Crystal	Symmetry	System	Method	Workfunction [eV]
orthorhombic Mg3Zn9Al2	Immm	(001) facet, 11.7 Å thick film	r²SCAN	4.0
tetragonal AgCu4	P4/nmm	(100) facet, 10.8 Å thick film	HSE06	4.2
BaPtGa	P4/nmm	(100) surface, 11.6 Å film	r²SCAN	2.7
Co2Ag2Cu	R3m	(11-20) surface, 5.3 Å film	r²SCAN	4.2
Pt5PdGe2Si	Amm2	(010) surface, 22.8 Å film	HSE12s	5.0
tetragonal IrPtGe4	I41/amd	(110) facet, 6.3 Å thick film	GGA-PBEsol	4.7
UNiSb2	P4/nmm	(100) surface, 8.6 Å film	vdW-DF2	4.3
Zr3Ir2RhAl3	P-62m	(10-10) surface, 6.1 Å film	r²SCAN+SOC	3.6
Au5Zn2Ga2	-	slab model of the (001) surface, approximately 10 Å thick, indexed in the ordered unit cell, with Ag on the outermost Au sites	HSE06	4.1
cubic Sr2PdAg	Fm-3m	(110) facet, 7.9 Å thick film	r²SCAN	2.6
ScZr8	-	slab model of the (10-10) surface, ~7 Å thick ({11-20} of the parent hexagonal lattice), outermost Zr replaced by Ta	r²SCAN	4.6
trigonal CaScCu2Ge2	P-3m1	(11-20) facet, 8.4 Å thick film	r²SCAN+SOC	3.9